DFT results

| Compound | Case | Method | Remark | Result |
|---|---|---|---|---|
| Ti_Ru in a-Ru72B28 | mean over sites | PBEsol on r2SCAN geometries | not checked against measurements; a learned potential made the glass; only 1 site gave a value; sites were chosen for an easy hop of the host's atom | Em into a neighbouring V_Ru 1.08 eV |
| Mg and Si co-doped wurtzite Al0.75Sc0.25N (2.08% and 2.08% of cation sites, respectively) | stress-free, one quasi-random Al34Sc12SiMgN48 cell, uniform polarization reversal through the layered hexagonal structure | r²SCAN | the same calculation in r2SCAN+rVV10 missed its lab check; real films switch at far lower fields | intrinsic coercive field for forward switching, from the steepest slope of the energy path 18.7 MV/cm; intrinsic Ec from the steepest slope of the path (backward) 17.9 MV/cm |
| pristine Ir(111) slab | band of the antisymmetric C-H stretch of CH3 bonded to C (mixed with the symmetric C-H stretch of CH2 bonded to C and Ir; 2 modes per cell) at the reacting site before the step Et* + H* → C2H6 (earlier: C2H6 dissociates at a bond to H), 1.0 nm² cell | r2SCAN+rVV10 | such values missed their lab check in r2SCAN+rVV10 | intensity-weighted mean harmonic frequency 3024 cm^-1; Morse-corrected vibrational frequency 2886 cm^-1; harmonic wavenumber ν̃ of the deuterated analogue (D instead of H) 2234 cm^-1 |
| F on O's site in amorphous In-Ga-Zn oxide (In:Ga:Zn = 1:3:6) | at an O site originally bonded to Ga at 1.83 Å, Zn at 2.04 Å, In at 2.13 Å | r²SCAN | a learned potential made the glass; not checked against measurements; one site in one model | Fermi level, counted upwards from the conduction band minimum, at which the ion takes two electrons and parts into a neutral O vacancy and a distant ion (charge +1) 0.26 eV |